Calculations on Gd3Al4SiO11N in F222 with hybrid DFT (HSE06) yield a theoretical band-gap energy of 3.9 eV. With DFT (r2SCAN), we obtain for TaSb3O10 in P1, #1 a volume of 12 Å3/atom. Calculations on a NiCuAl3(11-20) slab in P-3m1, #164 with the study of adsorption in HSE06 (starting from r2SCAN's structures) yield an energy of hydrogen adsorption with the Heyd–Scuseria–Ernzerhof (HSE06) functional of -0.43 eV. With DFT (r2SCAN), we obtain for CsCa3Nb4O13 in Pmc21, #26 a ⟨γ⟩_Wulff of 0.55 J/m2, a largest {hkl} Wulff area fraction of 66 %, an equilibrium crystal shape (ECS) flatness of 3.62, an elongation of the equilibrium crystal shape of 1.01, a sphericity (Wulff construction) of 0.69 and an energy of formation of a 5 nm nanocrystal of -2.995 eV atom⁻¹. With r2SCAN+rVV10, we obtain for Rh3Ge in Pm-3m a volume of 14 Å3/atom. Calculations on a LiMgB3C3(0001) slab in R-3c, #167 with DFT (r2SCAN) (remark: may be polar) yield a surface energy per unit area of 1.3 J/m2. With DFT (r2SCAN), we obtain for a Ba5SrMg2Si4O16(0 0 1) slab in C2/m, #12 a surface energy per unit area of 0.9 J/m2. Calculations on ZnHfO3 in R-3c with hybrid DFT (HSE06) yield a theoretical band-gap energy of 5.2 eV. With DFT (r2SCAN), we obtain for a SrLa2IrO6(1 1 0) slab in P21/c, #14 (remark: may be polar) a surface energy per unit area of 1.0 J/m2. Calculations on ZnSc(PO4)F2 in Pna21, #33 with hybrid DFT (HSE06) yield a formation energy of -2.8 eV atom⁻¹. With DFT (r2SCAN), we obtain for an YCu2Al3(30-31) slab in P6/mmm, #191 a surface energy per unit area of 1.5 J/m2. With r2SCAN+rVV10, we obtain for Cu2ZnGeTeS3 in Cm a theoretical density of 5.03 g/cm3, an energy relative to competing phases of 50 meV atom⁻¹ and an energy of cohesion of 3.65 eV atom⁻¹.